DFT-PBE predicts that PbSi (space group P63/mmc) has a density of states N(E) averaged over approximately E_F ± 0.2 eV of 0.590 states/eV per atom, a modulus of rigidity (Hill average) of 16.64 GPa, a Hill Young's modulus E_H of 44.92 GPa, an elastic tensor component C11 of 59.70 GPa, an elastic tensor component C12 of 38.97 GPa and an elastic tensor component C13 of 44.45 GPa.
DFT (LDA) gives simple cubic Bi (space group Pm-3m) a density of states N(E) averaged over approximately E_F ± 0.2 eV of 0.523 states/eV per atom and a Fermi-surface average of v_F of 17.42 10⁵ m/s.
LAK gives ordered HgS0.5Te0.5 (space group R3m) a density of states N(E) averaged over approximately E_F ± 0.2 eV of 0.049 states/eV per atom.
DFT-r2SCAN gives W6PtAl (space group Pm-3) a density of states N(E) averaged over approximately E_F ± 0.2 eV of 0.378 states/eV per atom.
DFT-PBE predicts that Bi2GaTl (space group P4/mmm) (at 3 GPa) (remark: doubtful) has a density of states N(E) averaged over approximately E_F ± 0.2 eV of 0.434 states/eV per atom.
DFT-PBEsol predicts that AgCoCu2 (space group Pmm2) has a density of states N(E) averaged over approximately E_F ± 0.2 eV of 0.886 states/eV per atom, a Fermi-surface average of v_F of 2.941 10⁵ m/s, a near-E_F spin polarization of -62.18 % and a maximum site-projected spin moment of 1.609 Bohr magnetons.
DFT (LDA) predicts that GeSb2Te4 (GST124) (space group R-3m) (+2% uniaxial strain along [1-100], other dimensions held) (remark: doubtful) has a density of states N(E) averaged over approximately E_F ± 0.2 eV of 0.337 states/eV per atom.
DFT-PBEsol gives AuIn2 (space group C2/m) (on the lattice of CuIn2) a density of states N(E) averaged over approximately E_F ± 0.2 eV of 0.293 states/eV per atom and a Fermi-surface average of v_F of 11.35 10⁵ m/s.
SCAN gives N2TaTi (space group P-6m2) (at 8 GPa) a density of states N(E) averaged over approximately E_F ± 0.2 eV of 0.409 states/eV per atom and a Fermi-surface average of v_F of 4.058 10⁵ m/s.
DFT-PBEsol predicts that O4TiW (space group P-4m2) has a density of states N(E) averaged over approximately E_F ± 0.2 eV of 1.071 states/eV per atom, a near-E_F spin polarization of 32.21 % and a maximum site-projected spin moment of 0.395 Bohr magnetons.
LDA+SOC predicts that TiAs (titanium arsenide) (space group P63/mmc) has a density of states N(E) averaged over approximately E_F ± 0.2 eV of 0.476 states/eV per atom.
AM05 predicts that AgTe3 (space group R3m) (on the lattice of InTe3) has a density of states N(E) averaged over approximately E_F ± 0.2 eV of 0.633 states/eV per atom and a Fermi-surface average of v_F of 5.560 10⁵ m/s.